Simulation summary

Calculations on W(CO)₆ adsorbed on aminated monoclinic HfO₂(001), with 3.8 bridging NH₂ and 3.8 bridging OH per nm² (adsorbed as the whole molecule, 0.95 per square nanometre) with r2SCAN+rVV10 (remark: the surface is metastable, as it has a lower form; at best metastable, as a reacted form is lower in r2SCAN+rVV10) yield a minimum O-Hf distance between adsorbate O and surface Hf of 3.04 Å.